Calculated properties

Q: What does HSE give for Ba2PbZr3O9 in C2?
A: The average volume per atom is 14.7 Å3/atom.

Q: What does GGA-PBEsol give for BaHfAs2 in R-3m?
A: The average volume per atom is 25.5 Å3/atom.